Computed values

DFT (r2SCAN) gives tantalum impurity on silicon site at an intrinsic (vacancy-type) Frank partial dislocation in cubic elemental silicon (Si) (space group No. 227) (Burgers vector 1/3⟨111⟩, line along ⟨110⟩, fault plane (111), core structure: 5/7 ring, with every atom fourfold, one defect per 15.4 Å of line) (remark: this method missed its lab check) a defect–dislocation interaction energy at defect charge q = 0, with attraction counted as positive of 2.15 eV, a defect–dislocation interaction energy at defect charge q = +1, with attraction counted as positive of 2.24 eV and a defect–dislocation interaction energy at defect charge q = -1, with attraction counted as positive of 2.08 eV.

HSE06 on r²SCAN geometries predicts that gallium on the silicon sublattice at the Si core of a basal 90° Shockley partial in hexagonal carborundum (SiC) (space group No. 186) (4H polytype, Burgers vector 1/3⟨1-100⟩, line along ⟨11-20⟩, glide plane (0001), core structure: glide set, with the single-period reconstruction, one defect per 12.3 Å of line) (remark: the same calculation in r2SCAN missed its lab check in Si) has a defect–dislocation binding energy at EF = EV + 0.76 eV, positive for attraction of 1.87 eV and a defect–dislocation binding energy at EF = EV + 2.61 eV, positive for attraction of 0.46 eV.